Task: estimate the DFT-r2SCAN result for an O atom (neighbours Ga at 1.78 Å (which has 4 O), Zn at 1.93 Å (4 O), In at 2.21 Å (5 O); 4.03 Å from the defect) at an O vacancy holding one H (charge 0; as H on metal; the missing O was bonded to 1 In, 1 Ga and 2 Zn; nearest metals Ga at 1.8 Å, Zn at 2.1 Å, In at 2.4 Å, Zn at 2.6 Å and Ga at 2.6 Å) in amorphous InGaZnO4 (cooled at 270 K/ps) (remark: not checked against measurements; a learned potential made the glass; this form is never the stable one in HSE06).
Answer: contact hyperfine parameter for O-17 -25.3 MHz, principal ¹⁷O hyperfine coupling constant of smallest magnitude -14.2 MHz, principal ¹⁷O HFCC (middle in magnitude) -14.4 MHz and principal value of A(¹⁷O) with the largest magnitude -47.3 MHz